CoFe(1 0 0) surface in Cmmm, 6.9 Å slab | PBEsol | work function 4.16 eV
VPtNi(0 0 1) surface in C2/c, 6.4 Å slab | PBEsol | work function 5.13 eV
fluorite-type scandium dihydride(1 1 0) surface in Fm$\bar{3}$m, 8.4 Å slab | PBEsol | work function 2.25 eV
rutile vanadium dioxide(0 0 1) surface, 7.0 Å slab | PBE | work function 4.66 eV; vs observed: VO2 (P21/c): work function = 4.81 eV